* UFe4P12 (space group Im-3), (100) surface, ending in 4 P over 4 Fe: r2SCAN work function 4.93 eV
* Cr2ThGe2 (space group No. 139), (001) face, outermost layer a half layer of Th, subsurface Ge: r2SCAN work function 2.90 eV
* Au4PdSr (space group No. 187), (10-11) face, outermost layer Pd, subsurface SrAu2: r2SCAN work function 3.86 eV
* A15 Ta3Sb, (110) face, outermost layer Sb, subsurface Ta: r2SCAN work function 4.37 eV
* Al2Zr3O (space group No. 213), (111) face, outermost layer 3 Al, subsurface 3 Zr: r2SCAN work function 4.19 eV
* NbEu3O6 (space group No. 14), (10-1) face, outermost layer O, subsurface O and O: r2SCAN work function 3.15 eV
* Mg4Rh3Cu (space group I4/mmm), (100) surface, ending in Mg4Rh3Cu over Mg4Rh3Cu: r2SCAN work function 4.16 eV
* Al5Ir6Mn (space group No. 65), (100) face, outermost layer Al5Ir6Mn, subsurface Al5Ir6Mn: r2SCAN work function 5.05 eV
* Pt5Ni3 (space group No. 123), (001) face, outermost layer Pt, subsurface Ni, Pt and Ni: r2SCAN work function 5.53 eV
* GaSi64 (space group No. 215), (110) face, outermost layer a half layer of Si, subsurface GaSi16: r2SCAN work function 4.97 eV
* Al8Cr4Tb (space group No. 139), (110) face, outermost layer a half layer of Cr, subsurface 2 Al: r2SCAN work function 4.28 eV
* FeMnSc (space group No. 74), (001) face, outermost layer Sc, subsurface 2 Mn: r2SCAN work function 3.43 eV
* Bi2InS4 (space group Pbam), (100) surface, ending in Bi over S, S and In: r2SCAN work function 3.50 eV
* LaMo6Se8 (space group R-3), (01-12) surface, ending in half a plane of Se over Mo: r2SCAN work function 5.01 eV
* Ni7Co3 (space group No. 12), (11-2) face, outermost layer Ni7Co3, subsurface Ni7Co3: r2SCAN work function 4.95 eV
* Ba13Bi11O36 (space group P-1), (010) surface, ending in 4 O over 2 O: r2SCAN work function 5.15 eV
* Cu6TlS4 (space group No. 139), (102) face, outermost layer a half layer of Cu, subsurface S: r2SCAN work function 4.85 eV
* Zn2Cu2Mg3P4 (space group No. 164), (0001) face, outermost layer Zn, subsurface P: r2SCAN work function 3.34 eV
* La2Ti3VO10 (space group I-4m2), (101) surface, ending in O over La, O and VO: r2SCAN work function 2.69 eV
* RhSbS (space group No. 198), (210) face, outermost layer S, subsurface S and 2 Rh: r2SCAN work function 4.99 eV
* PtNi7Si8 (space group No. 2), (001) face, outermost layer Ni3PtSi4, subsurface Ni4Si4: r2SCAN work function 4.86 eV
* Zr3Te4 (space group C2/m), (20-1) surface, ending in Te over Te and Zr: r2SCAN+rVV10 work function 4.10 eV
* CuSrP (space group No. 194), (10-11) face, outermost layer Cu, subsurface P: r2SCAN work function 3.86 eV
* Ti2MnGa (space group P4/mmm), (001) surface, ending in Ti over Mn: r2SCAN work function 3.60 eV